DFT results

We ran RPBE on C diffusion along the Σ9 (221)[1-10] symmetric tilt grain boundary in fcc Au (remark: the same calculation in r2SCAN missed its lab check) and found that its E(substitutional C) − E(most stable C state there) is 0.21 eV and its energy of the C interstitial relative to the lowest-energy C configuration there is 0.00 eV. When bulk diffusion of C in Cu is calculated with r²SCAN (remark: this method missed its lab check), the E(substitutional C) − E(most stable C state there) is 1.00 eV and the energy of the C interstitial relative to the lowest-energy C configuration there is 0.00 eV. When C diffusion along the coincidence interface of Ru(0001) with Ta-terminated WC-type TaN(0001) (matched at 16:13 surface cells, rotated by 13.9°, TaN strained by 2.2% and 2.2%) is calculated with GGA-PBEsol (remark: the same calculation in r2SCAN missed its lab check; an idealized interface; metastable, as the host can rebuild around the defect), the E(substitutional C) − E(most stable C state there) is 2.87 eV.